| crystal | space group | case | functional | remark | result |
|---|---|---|---|---|---|
| epsilon-InSe | - | point defect Co(In) (site 2 of 2), sublattice concentration 1/16 | BEEF-vdW | - | theoretical energy gap between occupied and unoccupied states 0.067 eV |
| Hf2ZrTiSe8 | C2/m | sheet, 3 layers | HLE17 | - | ionisation energy 7.03 eV |
| PTaTi₂ | Cmcm | - | r²SCAN+D3(BJ) | - | DOS near EF (about ±0.4 eV) 0.636 states/eV per atom |
| Au₈Ba₃Sn₃ | C2/m | point defect Cu(Au) (8-fold site), doped with 6.25% copper | HSE06 | - | DOS near EF (about ±0.4 eV) 0.352 states/eV per atom |
| KLiPdCl6 | P312 | - | optB88-vdW | doubtful: it includes the strain energy of another functional's geometry | ΔEf -1.29 eV atom⁻¹ |
| Co₄Fe₅Ni | P4/m | - | EAM (force field) | - | Voigt–Reuss–Hill shear modulus 62.78 GPa; VRH Young's modulus 168.3 GPa; second-order elastic constant C11 269.6 GPa; second-order elastic constant C12 95.54 GPa; second-order elastic constant C13 161.1 GPa; second-order elastic constant C33 203.6 GPa |
| Ni2Cu3Al3 | P-62m | (10-10) surface, 11.2 Å film | PBEsol | - | DOS near EF (about ±0.2 eV) 0.482 states/eV per atom |
| HfO₃Pb (010) surface | P2₁/m | slab thickness = 5.1 Å | PBEsol | - | ionisation energy 5.50 eV |
| Ga₄O₈V | C2/m | - | r2SCAN | - | highest spin moment of any atom 0.869 Bohr magnetons |
| AsO₈Sc₂V | I4̄m2 | - | PBEsol | - | electron effective mass m* 1.79 mₑ |
| GeSi₂ | Pm | neutral point defect V(Si) (site 1 of 8), 24-site supercell, μ_Si at the Si-rich limit | PBEsol | doubtful | formation energy 3.05 eV |
| G-phase Al₁₂Mn | - | point defect Bi(Mn), sublattice concentration 1/4 | PBEsol | - | energy of substitution 4.78 eV |